First-principles data

With LC-ωPBE-D3(BJ)/SMD//B3LYP-D4, we obtain for H3O⁺-assisted hydrolysis of Si(CH3)(NH2)2–NHSiH3 (a cluster mimicking SiCN) at the Si–N bond in water (3 added explicit waters, c(etchant) = 1 mol/L, along the associative path) (remark: this method missed its lab check) a free energy of the Si–N bond-breaking transition state TS4 relative to the isolated reactants at 25 °C of -34.1 kJ mol⁻¹ and a ΔG of the product complex vs. separated reactants (25 °C) of -102.0 kJ mol⁻¹. With LC-ωPBE-D3(BJ)/SMD//B3LYP-D4, we obtain for Si–N hydrolysis at Si(OH)2-NH in cyclic Si(OH)2NH(SiH2NH)2 (silicon nitride cluster model, aq, H3PO4-assisted) (3 added explicit waters, c(etchant) = 1 mol/L, along the associative path) (remark: this method missed its lab check) a free energy of the Si–N bond-breaking transition state TS4 relative to the isolated reactants at 25 °C of 30.2 kJ mol⁻¹ and a ΔG of the product complex vs. separated reactants (25 °C) of -29.9 kJ mol⁻¹. Calculations on the Ge(SiH3)(OH)2-SiH3 + HO2⁻ reaction in aqueous solution (Ge–Si bond oxidation, SiGe cluster model) (multistep oxidation in 1 M etchant with 3 extra explicit solvent waters) with PBE0-D3(BJ)/SMD//B3LYP-D4 (remark: this method missed its lab check) yield a Gibbs energy of the fourth transition state relative to the separated reactants (Ge-O forms and O-O breaks, 25 °C) of 27.6 kJ/mol and a ΔG of the product complex vs. separated reactants (25 °C) of -444.0 kJ mol⁻¹. With ωB97M-V/SMD//B3LYP-D4, we obtain for Si–N bond cleavage in the silicon nitride cluster model SiF3-NHSiH3 by HF with H3PO4 in aqueous solution (3 extra explicit H2O, [preassociated etchant] = 1 M, associative mechanism) (remark: this method missed its lab check; no saddle was found, so a constrained structure stands in for it) a free energy of the Si–N bond-breaking transition state TS4 relative to the isolated reactants at 25 °C of -9.5 kJ mol⁻¹. Calculations on the GeF3-OSiH3 + HF + H3O⁺ reaction (aqueous, Ge-O cleavage, SiGe oxide cluster model) (3 extra explicit H2O, [preassociated etchant] = 1 M, associative mechanism) with LC-ωPBE-D3(BJ)/SMD//B3LYP-D4 (remark: this method missed its lab check; the vibrations don't confirm a saddle) yield a free energy of the Ge–O bond-breaking transition state TS4 relative to the isolated reactants at 25 °C of 15.4 kJ mol⁻¹. Calculations on the aqueous cleavage of the Si-N bond of Si(NH2)2(OH)-NHSiH3 (a cluster model of silicon nitride) by water (helped by NH4⁺) (3 added explicit waters, c(etchant) = 1 mol/L, along the associative path) with LC-ωPBE-D3(BJ)/SMD//B3LYP-D4 (remark: this method missed its lab check) yield a free energy of the Si–N bond-breaking transition state TS4 relative to the isolated reactants at 25 °C of 7.2 kJ mol⁻¹ and a ΔG of the product complex vs. separated reactants (25 °C) of -59.0 kJ mol⁻¹. Calculations on the aqueous cleavage of the Si-O bond of SiF3-OSO2OH (a cluster model of SiO2 in sulfuric acid) by F⁻ (3 added explicit waters, c(etchant) = 1 mol/L, along the associative path) with PBE0-D3(BJ)/SMD//B3LYP-D4 (remark: this method missed its lab check) yield a free energy of the Si–O bond-breaking transition state TS4 relative to the isolated reactants at 25 °C of -102.8 kJ mol⁻¹ and a ΔG of the product complex vs. separated reactants (25 °C) of -135.4 kJ mol⁻¹. With r²SCAN-D4/SMD//B3LYP-D4, we obtain for Si–N bond cleavage in Si(NH2)2F-NHSiH3 (silicon nitride cluster model) via acid hydrolysis with aqueous H3O⁺ (3 added explicit waters, c(etchant) = 1 mol/L, along the associative path) (remark: this method missed its lab check) a G_rel (TS4, Si-O formation, 25 °C, zero at separated reactants) of -42.0 kJ mol⁻¹, a ΔG_IM4 relative to the sum of the isolated reactants (adduct, T = 25 °C) of -57.2 kJ mol⁻¹, a Gibbs free energy of the fifth transition state (3 H transfers) relative to the separated reactants at 25 °C of -46.0 kJ mol⁻¹, a relative free energy ΔG of the adduct IM5 at 25 °C (separated reactants taken as zero) of -97.0 kJ mol⁻¹, a ΔG(isolated reactants → TS6) at 25 °C with the Si-N bond breaking in TS6 of -72.6 kJ mol⁻¹ and a ΔG of the product complex vs. separated reactants (25 °C) of -108.0 kJ mol⁻¹. Calculations on the aqueous cleavage of the Ge-O bond of Ge(OH)3-OSiH3 (a cluster model of SiGe's oxide) by NH3 (3 further explicit waters, etchant at 1 mol/L, associative path) with LC-ωPBE-D3(BJ)/SMD//B3LYP-D4 (remark: this method missed its lab check; in ωB97M-V/SMD it lies below a neighboring minimum, so is no barrier from that side) yield a free energy of the Ge–O bond-breaking transition state TS4 relative to the isolated reactants at 25 °C of 52.2 kJ mol⁻¹. Calculations on the aqueous cleavage of the Zn-O bond of Zn(OH)(H2O)2-OGa(OH)2(H2O) (a cluster model of an oxide of In, Ga, Zn or Sn, such as IGZO or ITO) by oxalic acid (3 extra explicit H2O, [etchant] = 1 M, incoming ligand coordinates to the metal first) with r²SCAN-D4/SMD//B3LYP-D4 (remark: this method missed its lab check; includes the metal's uptake of water; the metal may hold too few waters; forms with a further bridge, which can be much lower, were left out) yield a free energy of the Zn–O bond-breaking transition state TS4 relative to the isolated reactants at 25 °C of -49.5 kJ mol⁻¹ and a ΔG of the product complex vs. separated reactants (25 °C) of -73.8 kJ mol⁻¹. Calculations on the aqueous cleavage of the Si-O bond of SiF3-OSiH3 (a cluster model of SiO2) by NH2O⁻ (3 further explicit waters, etchant at 1 mol/L, associative path) with DLPNO-CCSD(T)/CBS//B3LYP-D4 plus ωB97M-V/SMD solvation (remark: this method missed its lab check) yield a G_rel (TS4, Si-O formation, 25 °C, zero at separated reactants) of -35.3 kJ mol⁻¹, a ΔG_IM4 relative to the sum of the isolated reactants (adduct, T = 25 °C) of -63.2 kJ mol⁻¹, a Gibbs energy of the fifth transition state relative to the separated reactants (Si-O breaks and H transfer, 25 °C) of -16.6 kJ/mol and a ΔG of the product complex vs. separated reactants (25 °C) of -60.4 kJ mol⁻¹. Calculations on aqueous-phase F⁻-induced Si–O cleavage of the borosilicate glass model SiF3–OB(OH)2 (3 added explicit waters, c(etchant) = 1 mol/L, along the associative path) with DLPNO-CCSD(T)/CBS//B3LYP-D4 plus ωB97M-V/SMD solvation (remark: this method missed its lab check) yield a free energy of the Si–O bond-breaking transition state TS4 relative to the isolated reactants at 25 °C of -14.8 kJ mol⁻¹ and a ΔG of the product complex vs. separated reactants (25 °C) of -38.7 kJ mol⁻¹. With r²SCAN-D4/SMD//B3LYP-D4, we obtain for the aqueous NbO(OH)2-ONbO(OH)2 + H2O2 reaction (Nb–O cleaved, etchant O–O bond preserved, Nb2O5 cluster model) (3 extra explicit H2O, [etchant] = 1 M, incoming ligand coordinates to the metal first) (remark: this method missed its lab check; no saddle was found, so a constrained structure stands in for it; includes the metal's uptake of water; the metal may hold too few waters; forms with a further bridge, which can be much lower, were left out) a free energy of the Nb–O bond-breaking transition state TS4 relative to the isolated reactants at 25 °C of -18.7 kJ mol⁻¹. With ωB97M-V/C-PCM//B3LYP-D4, we obtain for the aqueous cleavage of the Hf-O bond of Hf(OH)3-OZr(OH)3 (a cluster model of doped or mixed HfO2) by H3PO4 (3 extra explicit H2O, [etchant] = 1 M, incoming ligand coordinates to the metal first) (remark: this method missed its lab check; in ωB97M-V/SMD it lies below a neighboring minimum, so is no barrier from that side; includes the metal's uptake of water; the metal may hold too few waters; forms with a further bridge, which can be much lower, were left out) a G(TS4) − G(separated reactants) at 25 °C (TS4 involving 2 H transfers) of -129.3 kJ mol⁻¹ and a G(TS5, Hf–O cleavage) − G(separated reactants) at 25 °C of -120.3 kJ mol⁻¹. With LC-ωPBE-D3(BJ)/SMD//B3LYP-D4, we obtain for the aqueous cleavage of the Si-O bond of Si(OH)F2-OSiH3 (a cluster model of SiO2) by water (helped by H3PO4) (3 further explicit waters, etchant at 1 mol/L, associative path) (remark: this method missed its lab check) a free energy of the Si–O bond-breaking transition state TS4 relative to the isolated reactants at 25 °C of 59.3 kJ mol⁻¹ and a ΔG of the product complex vs. separated reactants (25 °C) of 38.4 kJ mol⁻¹. With ωB97M-V/C-PCM//B3LYP-D4, we obtain for the reaction of the SiO2 model cluster Si(OH)F2-OSi(OH)3 with HF2⁻ and NH4⁺ in water that breaks the Si–O bond (3 extra explicit H2O, [preassociated etchant] = 1 M, associative mechanism) (remark: this method missed its lab check) a free energy of the Si–O bond-breaking transition state TS4 relative to the isolated reactants at 25 °C of 1.7 kJ mol⁻¹ and a ΔG of the product complex vs. separated reactants (25 °C) of -16.3 kJ mol⁻¹.